An O atom (bonded to 1 In, 2 Ga and 1 Zn; 3.65 Å from the defect) at an O vacancy holding two H (charge +2; as one H on metal and a hydroxyl; the missing O was bonded to 1 Ga and 3 Zn; nearest metals Zn at 1.8 Å, Zn at 1.9 Å, Zn at 2.7 Å, Ga at 3.1 Å and In at 3.4 Å) in amorphous InGaZnO4 was studied in HSE06 on r2SCAN geometries (remark: such values missed their lab check; a learned potential made the glass), where its quadrupole coupling C_Q of ¹⁷O equals 3.18 MHz.